* Mg8Ni7ZnBi8 in F-43m: r2SCAN+rVV10 compression modulus 76 GPa
* half-Heusler ScPtSb in No. 216: r2SCAN compression modulus 124 GPa
* Li$_{5}$Ta$_{6}$Se$_{12}$ in No. 162: r2SCAN compression modulus 64 GPa
* Sr$_{3}$Pt$_{2}$Sb$_{2}$HI in No. 160: r2SCAN+rVV10 compression modulus 51 GPa
* KLi$_{2}$Ba$_{2}$F$_{7}$ in No. 139: r2SCAN+rVV10 compression modulus 58 GPa
* CsTi3W6Si18N36 in P-6m2: r2SCAN compression modulus 73 GPa
* MgTiN$_{2}$ in No. 123: r2SCAN compression modulus 234 GPa
* Y$_{5}$Pd$_{2}$Au in No. 130: r2SCAN compression modulus 66 GPa